compound, symmetry, case, functional, result
trigonal AgScSe2, "P-3m1, trigonal", carriers: holes, "a model fitted to full electron-phonon transport (PBEsol, on bands fitted to HSE06's, with spin-orbit coupling)", "maximum p-type power factor (direction-averaged, from a model fitted to full matrix elements) 4.4 μW/(cm K²)"
trigonal Ga5N4, "P3m1, trigonal", -, DFT-r2SCAN, density 6.01 g cm⁻³; E_hull (compound itself excluded from the hull) 98 meV atom⁻¹; atomisation energy per atom 4.19 eV atom⁻¹; total density of states (TDOS) at EF 0.06 per eV per atom